Calculated properties

Within r²SCAN, LuMn2Si2 [I4/mmm] is found to have a magnetic moment of 0.9 μB/atom.